Relaxed structures from a DFT study of these cases:
- P on Si's site with added H near the interface of HfO2/SiO2 on Si0.75Ge0.25(001) strained to Si
- P on Si's site near the interface of HfO2/SiO2 on Si0.75Ge0.25(001) strained to Si

They can include metastable forms and reference structures, such as a clean host or a free molecule. Learned potentials proposed many of the starting structures, and made any amorphous part.

A periodic cell (Ge22H4Hf33O130PSi99, charge +1), relaxed in r2SCAN:
289
Lattice="10.8885 0 0 0 10.8885 0 1.0626 -0.3853 38.1647" pbc="T T T"
O 2.901 2.678 0.086
Si 4.09 3.795 0.222
O 8.376 8.052 0.15
Si 9.522 9.207 0.209
Si 1.635 1.68 0.312
Si 2.045 6.988 0.282
Si 4.136 9.307 0.28
Si 7.253 6.912 0.405
Si 7.545 1.734 0.473
Si 9.197 3.494 0.483
Si 0.299 8.067 1.494
Ge 2.877 10.864 1.523
Si 5.727 2.701 1.602
Si 3.113 5.427 1.632
Ge 5.645 8.1 1.643
Si 8.556 10.868 1.629
Ge 8.353 5.308 1.725
Ge 0.118 2.671 1.766
Si 4.353 1.284 2.921
Si 9.87 6.7 2.947
Ge 1.617 4.12 2.992
Si 1.588 9.431 2.962
Ge 7.082 9.528 2.969
Si 6.978 4.001 3.126
Si 4.401 6.701 3.104
Si 9.824 1.2 3.168
Ge 2.994 2.638 4.346
Ge 8.467 8.066 4.338
Si 8.406 2.62 4.414
Si 0.261 5.413 4.423
Si 2.983 8.094 4.353
Si 5.673 10.838 4.364
Si 5.718 5.366 4.516
Si 0.321 10.744 4.459
Si 7.047 1.265 5.739
Si 1.648 6.741 5.738
Si 4.362 9.431 5.747
Si 1.66 1.26 5.791
Si 4.333 3.983 5.781
Si 9.803 3.99 5.761
Si 7.12 6.724 5.816
Si 9.814 9.411 5.765
Si 0.273 2.621 7.141
Ge 5.678 2.583 7.148
Ge 0.273 8.039 7.149
Si 3.036 10.796 7.138
Ge 8.431 10.791 7.12
Ge 2.979 5.358 7.151
Si 8.502 5.369 7.161
Si 5.733 8.083 7.156
Si 9.818 1.253 8.519
Si 1.621 3.966 8.532
Ge 7.075 4.011 8.502
Si 4.375 6.712 8.529
Si 7.105 9.418 8.539
Ge 1.638 9.46 8.539
Si 4.371 1.186 8.573
Si 9.859 6.675 8.585
Si 2.986 2.581 9.851
Ge 8.429 2.592 9.915
Si 5.703 5.354 9.899
Si 8.521 8.101 9.886
Si 11.121 10.779 9.929
Si 0.343 5.327 9.969
Ge 3.011 8.052 9.961
Si 5.761 10.726 9.953
Si 7.15 6.721 11.146
Si 1.651 1.215 11.207
Si 4.368 3.898 11.212
Si 9.827 3.959 11.241
Si 7.095 1.197 11.338
Si 4.426 9.364 11.343
Si 1.678 6.695 11.41
Si 9.835 9.41 11.386
Ge 3.047 -0.084 12.629
Ge 11.131 2.533 12.577
Si 5.707 2.577 12.645
Ge 8.463 5.386 12.568
Si 3.129 5.269 12.653
Ge 5.867 7.959 12.713
Si 8.428 -0.123 12.758
Si 11.185 8.047 12.82
P 5.028 5.962 13.842
Ge 1.569 4.031 13.921
Si 6.904 4.163 13.869
Si 4.332 1.325 14.097
Si 9.764 1.259 14.103
Si 9.63 6.777 14.135
Si 1.817 9.381 14.08
Ge 7.043 9.501 14.299
Si 10.866 5.176 15.242
Si 2.662 2.487 15.27
Si 8.572 2.997 15.307
Si 0.602 0.098 15.372
Si 5.179 10.518 15.476
O 1.632 1.308 15.742
Si 8.081 7.849 15.684
O 9.761 4.042 15.756
Si 3.492 8.788 15.791
Si 5.027 6.863 15.918
O 6.651 7.108 16.063
H 0.757 5.757 16.353
O 7.952 2.291 16.633
O 3.036 3.304 16.619
H 5.668 0.106 16.801
O 11.18 10.272 16.808
O 4.678 5.821 17.095
O 8.83 8.075 17.12
O 2.555 8.843 17.149
O 6.316 3.832 17.858
Si 1.209 9.43 17.873
Si 7.637 2.896 18.121
O 9.96 5.929 18.125
Si 2.492 3.384 18.152
O 0.95 3.957 18.203
Si 5.117 4.838 18.316
Si 9.711 7.507 18.378
O 11.153 8.238 18.406
O 9.062 3.55 18.589
O 2.581 1.897 18.75
Si 10.39 4.502 18.793
O 3.696 4.241 18.851
O 7.148 1.759 19.146
O 1.726 10.323 19.097
O 5.813 5.677 19.502
Si 1.951 0.869 19.816
O 8.908 7.767 19.782
O 6.558 10.239 20.135
O 11.382 1.492 20.17
Si 7.377 0.749 20.4
O 10.622 4.75 20.355
O 8.996 0.517 20.477
Si 6.304 5.3 21.006
O 2.867 0.697 21.118
Si 10.237 1.191 21.247
O 7.758 4.651 21.228
Si 9.13 8.087 21.371
Hf 5.933 8.942 21.478
O 5.218 4.252 21.634
O 10.325 9.044 21.649
O 6.318 6.784 21.683
O 6.976 1.347 21.834
O 3.195 5.858 21.82
Hf 9.641 4.58 22.008
O 4.088 8.338 22.043
O 9.901 2.549 22.128
O 7.801 8.7 22.191
O 9.258 6.695 22.25
O 1.487 7.799 22.29
O 2.786 3.243 22.374
Si 3.82 4.471 22.382
O 10.804 0.357 22.518
Si 2.949 7.288 22.524
O 5.314 10.391 22.752
Hf 3.09 1.135 23.032
O 11.23 4.923 23.3
Hf 11.491 9.324 23.26
Hf 7.512 6.748 23.505
O 2.483 10.049 23.462
Hf 6.501 0.952 23.734
O 4.844 2.08 23.803
O 1.474 1.889 23.873
O 3.76 4.724 24.028
O 6.406 5.116 23.97
O 8.791 4.953 24.107
Hf 10.333 1.614 24.167
O 8.316 2.063 24.196
O 3.277 7.312 24.199
O 5.817 7.718 24.216
Hf 1.769 3.911 24.334
Hf 4.362 9.283 24.289
O 11.395 7.908 24.794
O 10.576 -0.226 24.907
Hf 10.362 6.115 24.899
O 8.67 7.537 24.961
Hf 4.981 6.018 25.15
O 6.152 10.228 25.059
O 3.649 0.423 25.216
Hf 7.429 3.701 25.176
O 10.93 3.172 25.427
O 1.317 5.564 25.625
O 6.513 1.745 25.75
Hf 4.492 2.28 25.95
O 2.649 3.075 26.043
O 5.524 4.1 26.074
Hf 2.089 7.394 26.155
O 3.658 8.847 26.189
O 6.654 6.319 26.485
O 3.694 6.105 26.664
O 8.539 9.824 26.697
O 9.731 6.055 26.774
Hf 6.743 -0.205 26.933
O 1.397 0.834 27.006
Hf 8.237 7.643 26.961
O 1.214 9.17 27.03
Hf 10.457 10.472 26.951
O 7.94 3.808 27.066
Hf 2.955 10.529 27.076
O 9.868 1.511 27.168
Hf 0.88 2.773 27.311
O 4.645 0.896 27.524
O 6.442 8.84 27.718
Hf 6.452 4.951 28.052
O 1.879 6.956 28.226
O 9.905 7.991 28.204
O 7.229 1.161 28.361
O 10.335 3.959 28.363
Hf 8.823 2.537 28.533
O 2.197 3.835 28.467
O 4.866 3.642 28.552
Hf 3.299 5.533 28.636
O 7.96 6.209 28.717
Hf 9.893 5.896 28.917
O 5.163 6.401 29.001
O 2.711 9.76 29.025
O 10.57 10.383 29.034
Hf 11.659 8.553 29.14
Hf 5.564 1.9 29.37
O 0.886 1.911 29.503
O 7.251 3.505 29.566
Hf 5.728 8.339 29.553
O 5.372 10.489 29.815
O 3.693 1.523 30.056
Hf 2.332 2.997 30.344
O 11.022 6.964 30.276
O 9.236 1.914 30.426
O 2.884 5.134 30.53
O 7.341 8.203 30.534
Hf 10.865 0.527 30.741
Hf 3.57 10.375 30.675
O 9.498 4.687 30.907
O 4.359 8.475 31.041
O 0.87 9.386 31.047
O 5.821 2.518 31.396
Hf 7.895 3.261 31.553
O 1.914 0.87 31.758
O 1.029 3.71 31.797
Si 10.546 4.515 32.114
Si 7.674 8.422 32.099
O 3.475 3.396 32.224
O 7.046 4.946 32.234
Hf 11.128 7.883 32.297
O 9.847 0.115 32.425
O 2.359 7.225 32.419
O 9.136 7.871 32.376
O 7.421 9.976 32.445
Hf 2.482 5.197 32.604
Si 4.8 2.611 32.669
O 7.774 1.725 32.795
O 11.2 5.826 32.783
O 6.468 7.611 32.928
O 3.182 9.845 32.853
O 4.229 1.127 33.038
Si 8.373 0.26 33.063
Si 2.718 0.482 33.14
O 4.698 5.955 33.096
Hf 4.021 7.959 33.118
O 9.746 3.578 33.214
Si 6.346 5.954 33.25
O 5.42 3.314 34.007
O 11.186 8.706 34.104
O 1.902 0.772 34.466
O 2.418 5.167 34.566
O 8.245 0.046 34.685
O 7.165 5.841 34.662
Si 9.969 3.415 34.872
O 3.393 7.588 34.98
O 11.497 2.871 35.224
O 8.786 2.481 35.426
O 9.625 4.891 35.42
O 9.249 7.448 35.414
O 3.478 2.527 35.496
Si 5.107 2.774 35.526
Si 10.753 8.105 35.526
Si 1.946 1.947 35.587
Si 8.476 6.037 35.61
Si 2.427 6.411 35.592
Si 7.799 1.212 35.703
O 6.187 1.542 35.663
O 11.81 6.938 35.895
O 5.456 3.754 36.79
O 10.826 9.171 36.786
O 1.868 1.235 37.046
O 2.85 5.811 37.053
O 7.874 5.936 37.12
O 8.13 0.719 37.202
H 5.869 9.49 37.247
H 10.767 3.559 37.34
O 4.091 7.819 37.974

A periodic cell (Ge22H4Hf33O130PSi99, charge +1), relaxed in r2SCAN:
289
Lattice="10.8885 0 0 0 10.8885 0 1.0626 -0.3853 38.1647" pbc="T T T"
O 2.801 2.801 0.097
O 8.264 8.174 0.136
Si 4.016 3.888 0.218
Si 9.443 9.295 0.192
Si 1.558 1.776 0.325
Si 1.96 7.079 0.29
Si 4.02 9.42 0.265
Si 7.169 7.006 0.39
Si 7.47 1.829 0.482
Si 9.104 3.603 0.476
Ge 2.785 0.086 1.536
Si 0.201 8.161 1.494
Si 8.482 0.081 1.628
Si 5.64 2.8 1.603
Si 3.038 5.536 1.635
Ge 5.541 8.207 1.607
Ge 8.261 5.418 1.727
Ge 10.912 2.783 1.754
Si 4.247 1.408 2.927
Ge 6.966 9.649 2.943
Ge 1.509 4.247 2.98
Si 9.758 6.822 2.954
Si 1.472 9.554 2.96
Si 6.87 4.126 3.128
Si 4.293 6.845 3.103
Si 9.721 1.33 3.169
Ge 2.878 2.77 4.338
Ge 8.341 8.196 4.324
Si 5.562 0.073 4.356
Si 8.297 2.749 4.419
Si 0.152 5.54 4.421
Si 2.863 8.235 4.359
Si 0.21 -0.011 4.461
Si 5.605 5.511 4.509
Si 6.918 1.402 5.733
Si 1.512 6.888 5.739
Si 9.677 9.554 5.748
Si 1.535 1.41 5.792
Si 4.2 4.141 5.763
Si 9.682 4.136 5.769
Si 6.99 6.88 5.818
Si 4.23 9.59 5.756
Ge 8.293 0.036 7.112
Ge 5.551 2.753 7.119
Ge 2.845 5.511 7.142
Ge 11.002 8.183 7.141
Si 2.909 0.084 7.154
Si 11.041 2.773 7.151
Si 8.363 5.523 7.158
Si 5.592 8.24 7.161
Si 9.664 1.407 8.496
Si 1.485 4.147 8.546
Ge 6.928 4.176 8.5
Si 4.237 6.859 8.525
Ge 1.486 9.612 8.508
Si 4.232 1.418 8.572
Si 9.681 6.842 8.596
Si 6.947 9.586 8.554
Si 10.959 0.044 9.885
Si 5.625 0.084 9.927
Si 2.888 2.834 9.896
Ge 8.287 2.759 9.896
Si 5.558 5.509 9.915
Ge 2.85 8.202 9.92
Si 8.302 8.226 9.923
Si 11.056 5.498 9.965
Si 1.475 1.433 11.107
Si 9.643 4.136 11.249
Si 6.925 6.854 11.248
Si 4.26 9.591 11.216
Si 9.624 9.588 11.336
Si 6.927 1.452 11.368
Si 4.239 4.177 11.352
Si 1.503 6.86 11.385
Ge 2.854 0.108 12.463
Ge 11.006 2.711 12.529
Si 8.284 0.094 12.724
Ge 8.265 5.487 12.651
Ge 5.575 8.216 12.65
Si 10.985 8.227 12.721
Si 5.572 2.817 12.779
Si 2.953 5.578 12.767
Ge 1.48 4.137 13.904
Si 1.583 9.609 13.888
Si 4.124 1.412 13.993
Si 9.72 1.368 14.039
Si 9.624 6.821 14.081
Ge 6.709 9.793 14.106
Si 6.957 4.162 14.197
Si 4.294 6.968 14.245
Si 2.538 2.543 15.213
Si 0.474 0.214 15.302
Si 10.842 5.251 15.258
Si 8.688 2.976 15.364
Si 3.188 8.813 15.408
Si 4.862 10.58 15.383
P 6.089 5.971 15.457
O 7.554 8.981 15.494
Si 8.098 7.504 15.75
O 1.472 1.43 15.764
O 9.757 4.136 15.842
H 0.708 5.902 16.348
O 3.141 3.259 16.535
H 5.309 0.11 16.738
O 8.245 2.125 16.682
O 11.079 10.283 16.692
O 2.35 8.667 16.836
O 5.396 5.62 16.873
O 8.616 7.439 17.281
Si 1.13 9.381 17.684
O 6.688 3.651 17.953
Si 2.749 3.313 18.106
Si 7.974 2.677 18.189
Si 5.506 4.702 18.245
O 1.232 3.897 18.273
O 10.24 5.769 18.327
O 11.013 8.263 18.279
Si 9.738 7.285 18.461
O 2.828 1.839 18.747
O 9.39 3.324 18.68
O 4.017 4.198 18.654
O 1.825 10.269 18.841
Si 10.673 4.329 18.919
O 7.42 1.532 19.16
O 6.052 5.589 19.467
Si 2.101 0.746 19.698
O 8.993 7.588 19.879
O 0.648 1.372 20.093
O 6.746 10.04 20.154
Si 7.59 0.529 20.423
O 9.205 0.291 20.521
O 10.871 4.536 20.489
O 2.969 0.495 21.026
Si 6.455 5.17 20.993
Si 10.444 1.038 21.223
O 7.898 4.497 21.221
Si 9.228 7.934 21.453
Hf 6.052 8.779 21.498
O 5.332 4.138 21.581
O 6.449 6.633 21.703
O 10.404 8.915 21.724
O 7.161 1.156 21.836
O 3.29 5.714 21.82
O 4.2 8.182 22.017
O 10.041 2.374 22.116
Hf 9.754 4.416 22.054
O 2.914 3.087 22.301
Si 3.933 4.323 22.35
O 9.376 6.538 22.317
O 1.597 7.667 22.287
O 7.902 8.541 22.271
O 11.081 0.241 22.483
Si 3.058 7.148 22.521
O 5.425 10.246 22.746
Hf 3.19 0.994 22.946
O 11.332 4.784 23.336
Hf 0.734 9.193 23.275
O 2.623 9.912 23.443
Hf 7.609 6.61 23.552
Hf 6.621 0.807 23.723
O 4.944 1.915 23.746
O 1.628 1.779 23.883
O 3.872 4.554 24.006
O 6.501 4.968 23.984
Hf 10.47 1.491 24.137
O 8.892 4.818 24.147
O 8.442 1.937 24.202
O 3.382 7.171 24.197
O 5.906 7.583 24.222
Hf 4.465 9.162 24.304
Hf 1.881 3.788 24.352
O 11.505 7.786 24.808
Hf 10.461 6 24.918
O 10.669 10.548 24.891
O 8.77 7.427 24.982
O 6.245 10.11 25.065
O 3.739 0.299 25.214
Hf 7.526 3.564 25.194
Hf 5.061 5.879 25.152
O 11.035 3.027 25.423
O 1.41 5.44 25.648
O 6.604 1.63 25.725
Hf 4.565 2.157 25.887
O 2.744 2.972 26.07
O 5.607 3.971 26.093
Hf 2.182 7.281 26.179
O 3.736 8.738 26.195
O 6.729 6.227 26.482
O 3.786 5.99 26.674
O 8.62 9.738 26.696
O 9.822 5.96 26.79
Hf 6.836 10.606 26.938
O 1.471 0.739 27.007
Hf 8.318 7.555 26.972
O 1.297 9.08 27.03
Hf 10.539 10.383 26.956
O 8.016 3.722 27.082
Hf 3.034 10.438 27.07
O 9.939 1.417 27.192
Hf 0.956 2.678 27.331
O 4.704 0.851 27.517
O 6.511 8.773 27.725
Hf 6.528 4.883 28.064
O 1.968 6.871 28.236
O 9.988 7.914 28.195
O 7.281 1.095 28.367
O 10.407 3.874 28.372
Hf 8.894 2.455 28.547
O 2.258 3.754 28.486
O 4.92 3.636 28.617
Hf 3.397 5.434 28.662
O 8.04 6.14 28.717
Hf 9.973 5.815 28.925
O 5.241 6.353 29.014
O 2.782 9.69 29.028
O 10.637 10.302 29.035
Hf 0.851 8.477 29.143
Hf 5.609 1.849 29.371
O 0.934 1.83 29.506
O 7.312 3.433 29.568
Hf 5.77 8.296 29.556
O 5.417 10.451 29.822
O 3.738 1.478 30.061
O 11.088 6.903 30.281
O 9.29 1.85 30.444
Hf 2.36 2.935 30.368
O 2.91 5.082 30.545
O 7.389 8.178 30.528
Hf 3.613 10.333 30.682
Hf 10.906 0.456 30.75
O 9.541 4.642 30.893
O 4.403 8.439 31.052
O 0.928 9.332 31.05
O 5.854 2.478 31.402
Hf 7.933 3.215 31.559
O 1.951 0.833 31.761
O 1.053 3.66 31.815
Si 10.576 4.48 32.114
Si 7.712 8.374 32.099
O 3.498 3.351 32.234
O 7.068 4.901 32.224
Hf 11.164 7.84 32.301
O 9.882 0.06 32.441
O 2.39 7.186 32.424
O 9.171 7.807 32.366
O 7.463 9.92 32.477
Hf 2.513 5.158 32.62
Si 4.832 2.575 32.673
O 7.806 1.676 32.791
O 11.232 5.786 32.787
O 6.493 7.561 32.907
O 3.213 9.814 32.863
Si 8.408 0.216 33.083
O 4.263 1.094 33.054
O 4.714 5.915 33.096
Hf 4.051 7.926 33.12
Si 2.75 0.452 33.151
O 9.741 3.566 33.208
Si 6.364 5.909 33.236
O 5.433 3.306 34.004
O 11.192 8.706 34.089
O 1.916 0.763 34.463
O 2.425 5.168 34.585
O 8.253 0.043 34.71
O 7.172 5.812 34.653
Si 9.959 3.418 34.868
O 3.408 7.581 34.98
O 11.486 2.871 35.207
O 8.768 2.493 35.415
O 9.623 4.898 35.414
O 9.245 7.455 35.395
O 3.47 2.529 35.485
Si 5.096 2.785 35.527
Si 10.743 8.124 35.515
Si 1.936 1.951 35.575
Si 8.474 6.044 35.604
Si 2.422 6.425 35.597
Si 7.784 1.224 35.705
O 6.172 1.552 35.668
O 11.806 6.964 35.889
O 5.422 3.785 36.781
O 10.79 9.205 36.764
O 1.827 1.271 37.044
O 2.823 5.855 37.075
O 7.853 5.978 37.107
O 8.095 0.768 37.217
H 5.731 9.612 37.224
H 10.676 3.659 37.33
O 3.958 7.943 37.968

A periodic cell (Ge22H4Hf33O130PSi99, net moment 1 μB), relaxed in r2SCAN:
289
Lattice="10.8885 0 0 0 10.8885 0 1.0626 -0.3853 38.1647" pbc="T T T"
O 2.828 2.785 0.08
O 8.295 8.156 0.125
Si 4.037 3.879 0.223
Si 9.464 9.287 0.199
Si 1.583 1.765 0.33
Si 1.986 7.075 0.296
Si 4.055 9.409 0.278
Si 7.193 6.997 0.4
Si 7.491 1.819 0.489
Si 9.129 3.591 0.484
Ge 2.815 0.075 1.543
Si 0.23 8.155 1.499
Si 8.504 0.069 1.635
Si 5.664 2.792 1.608
Si 3.058 5.525 1.637
Ge 5.574 8.199 1.626
Ge 8.291 5.409 1.733
Ge 0.053 2.773 1.763
Si 4.279 1.396 2.938
Ge 1.542 4.232 2.994
Si 9.793 6.811 2.963
Si 1.504 9.542 2.969
Ge 7.004 9.635 2.965
Si 6.9 4.112 3.132
Si 4.319 6.828 3.107
Si 9.751 1.314 3.173
Ge 8.385 8.182 4.346
Si 5.598 0.062 4.372
Si 8.329 2.734 4.425
Ge 2.915 2.758 4.355
Si 0.187 5.528 4.433
Si 2.895 8.221 4.368
Si 0.242 -0.024 4.467
Si 5.632 5.495 4.509
Si 1.569 1.391 5.8
Si 6.959 1.391 5.753
Si 4.241 4.128 5.781
Si 9.716 4.118 5.775
Si 1.549 6.875 5.755
Si 7.018 6.857 5.818
Si 9.723 9.543 5.772
Si 4.267 9.572 5.766
Ge 8.34 0.028 7.136
Ge 5.593 2.741 7.142
Si 2.948 0.067 7.162
Si 11.078 2.755 7.157
Ge 2.89 5.504 7.16
Si 8.384 5.496 7.159
Si 5.637 8.221 7.167
Ge 11.049 8.169 7.168
Si 9.717 1.396 8.53
Si 1.523 4.128 8.543
Ge 6.979 4.147 8.535
Si 4.296 6.844 8.546
Ge 1.55 9.592 8.537
Si 4.272 1.396 8.584
Si 9.69 6.822 8.587
Si 6.989 9.568 8.562
Si 11.019 0.023 9.912
Si 5.67 0.06 9.937
Ge 8.335 2.732 9.949
Si 2.927 2.817 9.9
Si 5.615 5.493 9.945
Si 11.06 5.47 9.93
Si 8.335 8.207 9.939
Ge 2.938 8.2 9.955
Si 1.535 1.417 11.135
Si 9.684 4.139 11.287
Si 1.511 6.834 11.303
Si 6.96 6.861 11.293
Si 4.361 9.576 11.287
Si 9.668 9.566 11.349
Si 6.97 1.394 11.404
Si 4.279 4.148 11.355
Ge 2.951 0.126 12.506
Ge 11.034 2.677 12.549
Ge 8.329 5.521 12.694
Si 2.93 5.571 12.675
Si 11.066 8.201 12.688
Si 8.31 0.011 12.781
Si 5.626 2.785 12.787
Ge 5.644 8.184 12.776
Ge 1.554 4.093 13.87
Si 1.644 9.6 13.865
Si 4.269 1.348 14.085
Si 9.761 1.31 14.062
Si 9.73 6.866 14.108
Si 7.007 4.157 14.162
Si 4.159 6.924 14.159
Ge 7.004 9.569 14.322
Si 2.62 2.521 15.226
Si 10.92 5.21 15.241
Si 0.544 0.181 15.289
Si 8.712 2.97 15.301
Si 3.242 8.765 15.361
Si 5.032 10.429 15.409
Si 8.227 7.914 15.615
O 1.546 1.393 15.742
O 9.862 4.056 15.795
O 6.869 6.943 15.752
P 6.858 5.381 16.182
H 0.796 5.821 16.348
O 8.066 2.265 16.633
O 3.044 3.317 16.576
O 11.161 10.25 16.69
H 5.279 -0.027 16.815
O 2.439 8.642 16.821
O 5.376 5.3 16.868
O 8.83 8.049 17.147
Si 1.247 9.373 17.67
Si 2.554 3.404 18.112
Si 7.827 2.667 18.18
O 1.022 3.966 18.218
O 10.023 5.913 18.172
O 6.344 3.339 18.3
Si 5.314 4.582 18.348
Si 9.758 7.497 18.373
O 11.177 8.274 18.376
O 9.174 3.471 18.647
O 2.679 1.944 18.774
O 3.765 4.31 18.751
Si 10.46 4.478 18.804
O 1.95 10.291 18.804
O 7.604 1.347 19.06
O 5.964 5.542 19.477
Si 2.054 0.768 19.675
O 8.996 7.73 19.815
O 11.43 1.262 20.041
O 6.687 10.013 20.149
Si 7.56 0.485 20.412
O 10.7 4.699 20.378
O 9.139 0.183 20.702
O 2.913 0.558 21.023
Si 6.394 5.145 20.994
Si 10.408 0.998 21.241
O 7.832 4.481 21.271
Si 9.197 7.965 21.411
Hf 6.005 8.754 21.48
O 5.275 4.116 21.6
O 6.39 6.619 21.692
O 7.046 1.203 21.761
O 3.253 5.726 21.834
O 10.366 8.924 21.785
Hf 9.723 4.432 22.005
O 4.151 8.195 22.043
O 10.049 2.384 22.083
O 9.322 6.546 22.248
O 7.857 8.536 22.242
O 2.836 3.116 22.328
O 1.553 7.666 22.321
Si 3.882 4.33 22.36
O 11.11 0.261 22.505
Si 3.017 7.154 22.539
O 5.406 10.239 22.729
Hf 3.129 1.006 22.939
O 11.296 4.793 23.316
Hf 0.706 9.205 23.301
Hf 7.587 6.607 23.511
O 2.602 9.923 23.45
Hf 6.576 0.832 23.663
O 4.889 1.92 23.725
O 1.6 1.792 23.925
O 3.842 4.561 24.019
O 6.47 4.975 23.985
Hf 10.443 1.514 24.131
O 8.863 4.839 24.126
O 8.411 1.949 24.155
O 3.353 7.175 24.213
O 5.883 7.587 24.211
Hf 1.845 3.806 24.349
Hf 4.448 9.17 24.292
O 11.47 7.8 24.834
Hf 10.433 6.007 24.907
O 10.637 10.571 24.896
O 8.739 7.429 24.957
O 6.225 10.132 25.04
O 3.715 0.309 25.224
Hf 7.503 3.575 25.176
Hf 5.04 5.894 25.15
O 10.994 3.051 25.427
O 1.382 5.454 25.641
O 6.575 1.651 25.686
Hf 4.537 2.172 25.867
O 2.717 2.989 26.075
O 5.587 3.984 26.099
Hf 2.162 7.293 26.18
O 3.719 8.75 26.194
O 6.701 6.25 26.485
O 3.763 5.998 26.675
O 8.603 9.746 26.681
O 9.79 5.971 26.779
Hf 6.823 -0.263 26.904
Hf 8.299 7.565 26.95
O 1.453 0.751 27.012
O 1.284 9.097 27.033
Hf 10.522 10.393 26.955
O 7.995 3.733 27.067
Hf 3.021 10.453 27.067
O 9.92 1.426 27.191
Hf 0.939 2.691 27.327
O 4.689 0.879 27.51
O 6.488 8.804 27.713
Hf 6.509 4.895 28.055
O 1.95 6.884 28.238
O 9.975 7.926 28.181
O 7.26 1.115 28.341
O 10.386 3.889 28.365
Hf 8.874 2.47 28.537
O 2.235 3.773 28.487
O 4.9 3.661 28.628
Hf 3.384 5.448 28.662
O 8.022 6.153 28.711
Hf 9.954 5.831 28.916
O 5.226 6.375 29.01
O 2.77 9.702 29.031
O 10.617 10.313 29.036
Hf 0.835 8.49 29.141
Hf 5.592 1.861 29.36
O 0.919 1.845 29.507
Hf 5.76 8.316 29.546
O 7.296 3.446 29.561
O 5.406 10.473 29.821
O 3.722 1.491 30.053
O 11.066 6.916 30.276
O 9.271 1.858 30.433
Hf 2.349 2.95 30.365
O 2.9 5.094 30.546
O 7.378 8.195 30.521
Hf 10.893 0.469 30.747
Hf 3.603 10.348 30.682
O 9.531 4.649 30.893
O 4.399 8.456 31.048
O 0.913 9.343 31.048
O 5.843 2.487 31.395
Hf 7.921 3.224 31.552
O 1.94 0.84 31.76
O 1.044 3.669 31.814
Si 10.566 4.487 32.114
Si 7.703 8.387 32.092
O 3.491 3.36 32.233
O 7.063 4.911 32.224
Hf 11.155 7.85 32.302
O 9.873 0.076 32.438
O 2.383 7.195 32.418
O 9.163 7.822 32.358
O 7.454 9.933 32.471
Hf 2.504 5.166 32.621
Si 4.825 2.583 32.671
O 7.796 1.687 32.786
O 11.224 5.795 32.783
O 6.489 7.572 32.903
O 3.202 9.82 32.859
O 4.255 1.098 33.041
Si 8.399 0.228 33.081
Si 2.74 0.459 33.149
O 4.712 5.925 33.095
Hf 4.045 7.934 33.116
O 9.739 3.572 33.21
Si 6.362 5.92 33.239
O 5.432 3.307 34.002
O 11.185 8.713 34.087
O 1.913 0.769 34.464
O 2.426 5.177 34.583
O 8.249 0.05 34.705
O 7.173 5.823 34.652
Si 9.961 3.422 34.872
O 3.404 7.591 34.973
O 11.49 2.874 35.205
O 8.769 2.495 35.411
O 9.623 4.903 35.412
O 9.245 7.46 35.391
O 3.472 2.534 35.477
Si 5.099 2.789 35.529
Si 10.743 8.13 35.519
Si 1.94 1.955 35.582
Si 8.475 6.05 35.61
Si 2.425 6.432 35.6
Si 7.788 1.227 35.711
O 6.175 1.553 35.665
O 11.806 6.965 35.879
O 5.433 3.787 36.778
O 10.802 9.207 36.765
O 1.842 1.27 37.046
O 2.831 5.864 37.072
O 7.86 5.98 37.111
O 8.108 0.767 37.217
H 5.768 9.598 37.236
H 10.691 3.641 37.331
O 4.001 7.927 37.968
